Computed values

slab model of the monoclinic ZrO2 (001) surface (P21/c, free-standing, 6 cation layers), surface cell: 1 × 2, adsorbates: none / r²SCAN+rVV10 (remark: not checked against measurements; the k-mesh can miss a band edge) / IP (average of both sides): 7.92 eV / electron affinity averaged over both surfaces: 3.60 eV / theoretical energy band gap (counting any surface states): 4.33 eV
free-standing (011) slab of polar orthorhombic (Pca21) HfO2 with 8 cation layers, polarization axis c, +3% applied biaxial strain, 1 OH⁻ bound to the positively poled surface and as many H⁺ to the negatively poled one per 39 Å² cell / one-shot HSE06 on r²SCAN+rVV10 orbitals and geometries (remark: this method missed its lab check; sensitive to the arrangement of H; the k-mesh can miss a band edge) / IP (bulk VBM, P⁺ surface): 8.34 eV / ionisation potential from the bulk valence band maximum at the negatively polarised face: 6.53 eV
free-standing (001) slab of polar orthorhombic (Pca21) Hf0.5Zr0.5O2 with 6 cation layers, polar c axis, alternating Hf and Zr planes, 1 H2O adsorbed on each surface per 26 Å² cell, surfaces labeled by the as-cut polarization / HSE06 on r²SCAN+rVV10 geometries (remark: not checked against measurements; the film left that phase as it relaxed, and what it became depends on the search; sensitive to the arrangement of H; the k-mesh can miss a band edge) / ionisation energy of the positively polarised face: 7.73 eV / ionization energy of the negative polar surface: 7.19 eV / P+ surface electron affinity: 2.06 eV / electron affinity (negative polarization face): 1.51 eV / theoretical energy band gap (counting any surface states): 5.67 eV